Within LDA, the (101) surface of MgHf2Ir3 in P4/mmm (12.0 Å film) is found to have a workfunction of 3.5 eV. InGa2AlP4 in P3m1 was studied in BLYP+D3(BJ) (remark: doubtful: it includes the strain energy of another functional's geometry), where its heat of formation equals -0.4 eV atom⁻¹. Within PBEsol, HfPdNiAl in P6$_3$mc, No. 186 is found to have an electronic DOS in a window of about ±0.4 eV centered on the Fermi energy of 0.546 states/eV per atom. Within r2SCAN+D3(BJ), a nanosheet of PtPd$_3$Se$_8$ in C2/m, No. 12 (layer count 1) is found to have an EA of 4.9 eV. A Cl$_\text{O}$ center (site 1 of 2) in Sr$_3$IrO$_6$ in R$\bar{3}$, No. 148 (on 1 of 24 sublattice sites) was studied in HSE06 (remark: not the ground state), where its cell length a equals 9.887 angstrom, its c-axis lattice parameter equals 11.51 angstrom, its mean distance between the dopant and the closest atom equals 2.360 angstrom and its atomic volume change ΔΩ/Ω$_0$ equals 2.498 %. Co2PdSi2 in P4/mbm was studied in PBEsol, where its electronic DOS in a window of about ±0.2 eV centered on the Fermi energy equals 0.545 states/eV per atom, its Hill shear modulus equals 96.22 GPa, its aggregate Young's modulus Y (VRH) equals 253.4 GPa, its elastic constant C$_{11}$ equals 369.5 GPa, its elastic constant C$_{12}$ equals 184.1 GPa and its elastic constant C$_{13}$ equals 138.3 GPa. Within PBEsol+DMFT, K$_3$Mn$_2$O$_8$ in R$\bar{3}$m, No. 166 is found to have a long-time d-shell moment in the paramagnet (maximum over sites) of 0.485 μB and a maximum equal-time d-shell moment of 1.804 μB. Within vdW-DF-C09, the Mg$_2$TaN$_3$(110) surface in C2/c, No. 15 (14.9 Å thin film) is found to have a VBM depth below vacuum of 4.2 eV. A neutral H interstitial in La2WO6 in P21/c (36-atom cell) was studied in HSE06, where its calculated maximum bandgap in the neighbourhood of the Fermi energy equals 3.382 eV, its calculated HOMO-LUMO gap equals 1.407 eV, its total magnetization of the cell equals 1 μB and its largest local magnetic moment (spin contribution) equals 0.451 μB. Within HSE06, BaOsF$_6$ in R$\bar{3}$m, No. 166 is found to have a cell length a of 7.573 angstrom, a c-axis lattice parameter of 7.298 angstrom, a density ρ of 6.068 g cm⁻³, an average nearest-neighbor distance of 2.051 angstrom and a shortest nearest-neighbor distance of 1.940 angstrom. The (100) surface of Cr8N in P42/mnm (16.5 Å film) was studied in PBEsol, where its electronic DOS in a window of about ±0.2 eV centered on the Fermi energy equals 0.983 states/eV per atom. Within r2SCAN, a neutral N$_\text{i}$ center in BaSrRhGe in R3m, No. 160 (28-site supercell, all Δμ = 0 relative to the elemental phases) (remark: doubtful) is found to have an E$_f$ of 0.2 eV.